Calculated properties

MoO<sub>2</sub>Br<sub>2</sub>* → MoOBr<sub>2</sub>* + O* on Mo(321) precovered with 5.4 Si/nm², 1.11 nm² cell by harmonic transition-state theory on optB88-vdW//rev-vdW-DF2 (remark: the same calculation in rev-vdW-DF2 missed its lab check on clean surfaces' barriers; it may split as it lands; may be too fast, as any rise to the separated fragments isn't counted) → log10 of the forward rate constant in s⁻¹ at 200 °C 9.2, log10 of the forward rate constant in s⁻¹ at 300 °C 9.8, log10 of the forward rate constant in s⁻¹ at 400 °C 10.3
O<sub>2</sub>* → 2 O* on CH<sub>2</sub>CHCH<sub>2</sub>-precovered Ir(211) (1.8 CH<sub>2</sub>CHCH<sub>2</sub>/nm²), 1.09 nm² cell by harmonic transition-state theory on optB88-vdW//rev-vdW-DF2 (remark: the same calculation in rev-vdW-DF2 missed its lab check on clean surfaces' barriers; no saddle was found on the path) → log10 of the forward rate constant in s⁻¹ at 200 °C 12.9, log10 of the forward rate constant in s⁻¹ at 300 °C 13.0, log10 of the forward rate constant in s⁻¹ at 400 °C 13.1, log10 of the backward rate constant in site⁻¹ s⁻¹ at 300 °C and unit coverages -8.6
cleavage of HCOOH* into COOH* and H* on the (111) face of rhodium predosed with 2.5 Me-amd per square nanometre, 1.57 nm² cell, Me-amd: N,N'-dimethylacetamidinate by harmonic transition-state theory on r2SCAN+rVV10//rev-vdW-DF2 (remark: the same calculation in rev-vdW-DF2 missed its lab check on clean surfaces' barriers; the barrier may be too high, as the path starts above the reactants' lowest state; the slab's lower magnetic state isn't used) → log10 of the forward rate constant in s⁻¹ at 200 °C 9.3, log10 of the forward rate constant in s⁻¹ at 300 °C 9.6, log10 of the forward rate constant in s⁻¹ at 400 °C 9.8, log10 of the backward rate constant in site⁻¹ s⁻¹ at 300 °C and unit coverages 2.0
the reaction H2* → 2 H* on Al-terminated γ-TiAl(110) precovered with 4.4 N(CH3)2 per nm², 1.37 nm² cell by harmonic transition-state theory on optB88-vdW//rev-vdW-DF2 (remark: the same calculation in rev-vdW-DF2 missed its lab check on clean surfaces' barriers; the saddle is mainly another motion than the bond's breaking) → log10 of the forward rate constant in s⁻¹ at 200 °C 3.8, log10 of the forward rate constant in s⁻¹ at 300 °C 5.0, log10 of the forward rate constant in s⁻¹ at 400 °C 5.8, log10 of the backward rate constant in site⁻¹ s⁻¹ at 300 °C and unit coverages -4.9, base-10 logarithm of the reaction probability per incident gas molecule at 300 °C, if not blocked by the layer -6.2
reaction Ni(CH2CHCH2)(Cp)* → Ni(CH2CHCH2)* + (Cp)* on Ni/Si-terminated NiSi(111) precovered with 2.6 H per nm², 1.16 nm² cell by harmonic transition-state theory on optB88-vdW//rev-vdW-DF2 (remark: the same calculation in rev-vdW-DF2 missed its lab check on clean surfaces' barriers; the layer rearranges into a higher form than its reference, and a lower one may exist; the barrier may be too high, as the path starts above the reactants' lowest state; DFT didn't follow the whole path; may be too fast, as any rise to the separated fragments isn't counted) → log10 of the forward rate constant in s⁻¹ at 200 °C 7.0, log10 of the forward rate constant in s⁻¹ at 300 °C 8.1, log10 of the forward rate constant in s⁻¹ at 400 °C 8.9
the reaction Ru(cymene)(tmm)* + O* → Ru(cyclo[C(CH(CH3)2)CHCHC(CH2)CHCH])(tmm)* + OH* on Ru(0001) precovered with 5.0 O per nm², 1.59 nm² cell, cymene: p-cymene, tmm: trimethylenemethane by harmonic transition-state theory on rev-vdW-DF2 (remark: this method missed its lab check on clean surfaces' barriers; may be too fast, as any rise to the separated fragments isn't counted) → log10 k<sub>fwd</sub> (s⁻¹ per site, unit coverages) at 200 °C 1.7, log10 k<sub>fwd</sub> (s⁻¹ per site, unit coverages) at 300 °C 3.7, log10 k<sub>fwd</sub> (s⁻¹ per site, unit coverages) at 400 °C 5.1
*CH<sub>2</sub>CH<sub>2</sub>N(CH<sub>2</sub>)CH<sub>2</sub> → *CH<sub>2</sub>CH<sub>2</sub>NCH<sub>2</sub> + *CH<sub>2</sub> on the Al-terminated (10-11) facet of Ni<sub>2</sub>Al<sub>3</sub> by harmonic transition-state theory on RPBE//rev-vdW-DF2 → log10 of the forward rate constant in s⁻¹ at 200 °C -1.0, log10 of the forward rate constant in s⁻¹ at 300 °C 1.7, log10 of the forward rate constant in s⁻¹ at 400 °C 3.5, log10 of the backward rate constant in site⁻¹ s⁻¹ at 300 °C and unit coverages -5.6
reaction Al(iPr-amd)I* → AlI* + iPr-amd* on Al/Cu-terminated θ-CuAl2(101), iPr-amd: N,N'-diisopropylacetamidinate by harmonic transition-state theory on r2SCAN+rVV10//rev-vdW-DF2 (remark: the same calculation in rev-vdW-DF2 missed its lab check on barriers) → log10 of the forward rate constant in s⁻¹ at 200 °C -2.5, log10 of the forward rate constant in s⁻¹ at 300 °C 0.1, log10 of the forward rate constant in s⁻¹ at 400 °C 1.9, log10 of the backward rate constant in site⁻¹ s⁻¹ at 300 °C and unit coverages 3.3
fragmentation of surface-bound Al(C<sub>2</sub>H<sub>5</sub>)<sub>3</sub> into Al(C<sub>2</sub>H<sub>5</sub>)<sub>2</sub> and C<sub>2</sub>H<sub>5</sub> adsorbates on Al-terminated Al<sub>3</sub>Ta(110) after preadsorption of 5.7 × 10¹⁴ Br atoms/cm², 1.4 nm² cell by harmonic transition-state theory on optB88-vdW//rev-vdW-DF2 (remark: the same calculation in rev-vdW-DF2 missed its lab check on clean surfaces' barriers; an adsorbed state may be short-lived; the barrier may be far too high, as the path may not begin at the reactant's lowest pose; the layer rearranges into a higher form than its reference, and a lower one may exist; only an estimate, as no saddle converged; may be too fast, as any rise to the separated fragments isn't counted) → log10 of the forward rate constant in s⁻¹ at 200 °C 9.2, log10 of the forward rate constant in s⁻¹ at 300 °C 10.0, log10 of the forward rate constant in s⁻¹ at 400 °C 10.5
C<sub>2</sub>H<sub>5</sub>(ads) → CH<sub>3</sub>CH(ads) + H(ads) on RuAl(110) with mixed Al/Ru termination by harmonic transition-state theory on rev-vdW-DF2 (remark: this method missed its lab check on barriers) → log10 of the forward rate constant in s⁻¹ at 200 °C 11.8, log10 of the forward rate constant in s⁻¹ at 300 °C 12.0, log10 of the forward rate constant in s⁻¹ at 400 °C 12.2, log10 of the backward rate constant in site⁻¹ s⁻¹ at 300 °C and unit coverages 8.5
Co(N,N,N',N'-tetramethylethylenediamine)Cl<sub>2</sub>* + SiH<sub>3</sub>* → Co(N,N,N',N'-tetramethylethylenediamine)Cl* + SiH<sub>3</sub>Cl* on Co/Si-terminated CoSi<sub>2</sub>(110), tmeda: tetramethylethylenediamine by harmonic transition-state theory on RPBE//rev-vdW-DF2 (remark: only an estimate, as no saddle converged; further bonds break past the saddle) → log10 k<sub>fwd</sub> (s⁻¹ per site, unit coverages) at 200 °C 8.7, log10 k<sub>fwd</sub> (s⁻¹ per site, unit coverages) at 300 °C 9.5, log10 k<sub>fwd</sub> (s⁻¹ per site, unit coverages) at 400 °C 10.1, log10 of the backward rate constant in site⁻¹ s⁻¹ at 300 °C and unit coverages 7.5
reaction Hf(cyclo[CCHCHCHCH])CpCl* → Hf(cyclo[CCHCHCHCH])(Cp)* + Cl* on Hf/N-terminated HfN(100) by harmonic transition-state theory on rev-vdW-DF2 (remark: this method missed its lab check on barriers) → log10 of the forward rate constant in s⁻¹ at 200 °C 1.2, log10 of the forward rate constant in s⁻¹ at 300 °C 3.1, log10 of the forward rate constant in s⁻¹ at 400 °C 4.5, log10 of the backward rate constant in site⁻¹ s⁻¹ at 300 °C and unit coverages 5.7